DFT results

[r2SCAN ΔSCF] rutile SnO2 (P42/mnm), Sc on Sn's site, charge -1, atom: Sn with 6 O at 2.04 to 2.08 Å, 3.2 Å from the defect (remark: such values missed their lab check, which had only other elements): core-level Sn 3d binding-energy shift (relative to the perfect crystal) = -0.49 eV, initial-state part of the Sn 3d shift (relative to the perfect crystal) = -0.49 eV, final-state (screening) part of the Sn 3d shift (relative to the perfect crystal) = 0.00 eV
[r2SCAN ΔSCF] indium gallium zinc oxide (P2/m, monoclinic), Sn-for-Ga substitution adjacent to an Al-for-Ga substitution, Ga and Zn ordered in rows, charge +1, atom: Sn with 5 O at 1.98 to 2.12 Å, part of the defect (remark: such values missed their lab check, which had only other elements): core-level Sn 3d binding-energy shift (relative to Sn on Ga's site at charge +1) = 0.02 eV, initial-state part of the Sn 3d shift (relative to Sn on Ga's site at charge +1) = 0.01 eV, final-state (screening) part of the Sn 3d shift (relative to Sn on Ga's site at charge +1) = 0.01 eV